First-principles data

isolated neutral Ne–Mg atom pair, lowest electronic state found, relative to the separate atoms by scalar-relativistic ωB97M-V (remark: not checked against measurements) -> energy relative to the separated atoms at R = 0.1 Å 9083.4 eV, energy relative to the separated atoms at R = 0.125 Å 6379.9 eV, energy relative to the separated atoms at R = 0.15 Å 4720.1 eV, energy relative to the separated atoms at R = 0.2 Å 2852.3 eV, energy relative to the separated atoms at R = 0.25 Å 1841.3 eV, energy relative to the separated atoms at R = 0.3 Å 1226.8 eV
Si0.5Ge0.5(100)-p(2×2) (bare surface, buckled dimers), SiH3Cl adsorbed, 1.22 nm² cell by r²SCAN+rVV10 (remark: one random arrangement of the alloy) -> change in the surface-normal dipole moment per cell on adsorption, positive if its positive end is on the vacuum side 0.33 e Å, ΔZPE for adsorption 0.02 eV, adsorption entropy from harmonic vibrational frequencies at 250 °C and 1 bar -133 J/(mol K)
amorphous Ta2O5 with 4.7 OH per 100 Å² of surface, tricarbonyl(trimethylenemethane)ruthenium adsorbed on a full inhibitor layer of aniline (bound by aniline + OH* → C6H6N* + H2O; 3.9 per nm²), less one molecule per cell,, 1.27 nm² cell by rev-vdW-DF2//r²SCAN+rVV10 (remark: not checked against measurements; one patch of a glass that a learned potential made; the slab has a lower form) -> adsorption energy for molecular (undissociated) adsorption, negative if favorable -0.50 eV
(01-12) face of α-AlF3 after addition of one AlF3 formula unit, reaction Al(hfac)* + 2 F* → AlF2(hfac)(g) at the added Al atom (originally bonded to 5 F), 1.92 nm² cell by RPBE//r²SCAN+rVV10 (remark: not checked against measurements; a state may be metastable) -> energy change on desorption of the etch product 0.47 eV
amorphous multicomponent oxide with In, Ga and Zn cations in a mole ratio of 3:1:2, O atom (neighbours Zn at 2.03 Å (which has 4 O), In at 2.12 Å (6 O), In at 2.14 Å (5 O), Zn at 2.23 Å (4 O); 3.64 Å from the defect) at an O vacancy holding two H (charge 0; as two H on metals; the missing O was bonded to 2 In, 1 Ga and 1 Zn; nearest metals In at 2.1 Å, In at 2.1 Å, Ga at 2.3 Å, Zn at 2.8 Å and Ga at 3.3 Å) by HSE06 ΔSCF on r²SCAN geometries (remark: not checked against measurements; a learned potential made the glass; includes a lasting rearrangement of the glass) -> O 1s core-level binding energy shift relative to the O average in the defect-free film -0.31 eV
gas-phase reaction ZrCl2(OiPr)2 → ZrCl(OiPr)2 + Cl by ωB97M(2)//PBE0-D3(BJ) (remark: not checked against measurements) -> bond strength as the dissociation enthalpy at T = 298 K 495.9 kJ/mol
dissociative electron attachment to gas-phase FeBr2 yielding Br⁻ and FeBr by B2GP-PLYP-D3(BJ)//ωB97X-D3(BJ) (remark: not checked against measurements; a ground state's spin is unsure) -> 0 K thermochemical threshold energy 0.79 eV
alpha-Al2O3 (R-3c), Hf on Al's site next to interstitial H, charge -2, C1 symmetry, local vibrational mode: the highest of 3, an asymmetric Al-H-Hf stretch by r²SCAN -> fraction of the mode's kinetic energy localized on the defect's H atom 0.98, inclination to the c axis of the motion of the hydrogen atom in the defect 81 deg
reaction [Ru(H2O)6]³⁺ + C5HF6O2⁻ ⇌ [Ru(C5HF6O2)(H2O)4]²⁺ + 2 H2O in aqueous solution, ligand, in any protonation state: hexafluoroacetylacetonate by r²SCAN-D4/SMD//B3LYP-D4 with no outer waters (remark: the same calculation in ωB97M-V/SMD missed its lab check; the method's mean absolute error on like measurements is 8.8 log units) -> lg K for complex formation at 25 °C 18.1
HfZrO4 (HZO) (Pc, #7), Al_Zr-C_O, an ordered alloy, in its lowest form at each charge by DD-r²SCAN (remark: not checked against measurements) -> lowest principal value of the defect elastic dipole, q = +3, Fermi energy at the valence-band maximum (expansion positive) -0.3 eV, elastic dipole tensor, middle principal component, q = +3, E_F at VBM, positive if the defect expands the lattice 4.8 eV, P_max(q = +3, E_F = E_VBM), largest eigenvalue of the elastic dipole tensor (positive = expansion) 9.2 eV
non-crystalline InGaZnO4, Ga atom (bonded to 4 O; 3.15 Å from the defect) at interstitial H (charge +1; as a hydroxyl; nearest metals Zn at 2.5 Å, Zn at 2.5 Å, In at 2.6 Å, Zn at 2.7 Å and Ga at 3.1 Å) by r²SCAN (remark: not checked against measurements; a learned potential made the glass; includes a lasting rearrangement of the glass; without the cell's charged background, about 0.2 eV higher per unit of positive charge; with the core hole its sign may differ) -> initial-state ΔBE(Ga 1s) vs. the Ga mean in the defect-free film -0.05 eV, initial-state Ga 1s core-level binding energy shift relative to the same atom in the defect-free structure 0.00 eV
clean (110) surface of NiAl, F atom (bonded to Mo, and to Al of the surface; F-Mo 2.21 Å, F-surface Al 1.78 Å; one of 2 alike) of intact adsorbed MoF6, coverage 1.08 per nm² by r²SCAN ΔSCF on r²SCAN+rVV10 geometries (remark: not checked against measurements; partly dissociated, with a bond stretched by over 18%) -> F 1s core-level shift (CLS) from F bound to Mo in gas-phase MoF6 after conversion to the vacuum scale by adding the adsorbate-free surface's work function -3.74 eV, F 1s initial-state shift vs. Mo-bound F in MoF6(g), adsorbate-free surface work function added -1.58 eV, final-state component ΔE_final of the F 1s shift from F bonded to Mo in MoF6 gas, after addition of the work function of the surface without adsorbate -2.16 eV
monoclinic hafnium oxide, point defect Y_Hf, charge -1, no free-carrier scattering, 1e20 defects/cm³, averaged over directions by HSE06 (partly with r²SCAN force constants) + T-matrix and Boltzmann transport (remark: the same calculation in r2SCAN missed its lab check on dopants that give free carriers; the host's anharmonic force constants fit less well than usual) -> lattice thermal conductivity κ_L at 300 K in the mass-only approximation for defect scattering 12.6 W/(m·K)
the gas-phase dissociative electron attachment e⁻ + GeMe(NMe2) → GeMe⁻ + NMe2 by CCSD(T)//ωB97X-D3(BJ) (remark: not checked against measurements) -> 0 K thermochemical threshold energy 2.57 eV
dissociation of adsorbed PH2 into adsorbed PH and H on the Al/Rh-terminated RhAl(110) surface by r²SCAN+rVV10//rev-vdW-DF2 (remark: not checked against measurements) -> reaction energy for separately adsorbed reactants and products 0.07 eV
amorphous Si44O66 (SiOₓ, x = 1.5), reaction Si-O + HF → Si-F + H-O of one molecule with one Si-O bond, at one 1.65 Å bond picked for a low product, with the attacked Si bonded to 2 O and 2 Si, and the leaving O to 2 Si at an angle of 153° to the bond by PBE0-D3(BJ) on r²SCAN+rVV10 geometries (remark: barely checked against measurements; the glass is a bond-switching model; probably about 0.2 eV too low, to judge by coupled cluster on molecules) -> E_TS (vs. free gas + empty glass) 0.65 eV, activation energy E_a from the lowest-energy pre-reaction state at the bond 0.98 eV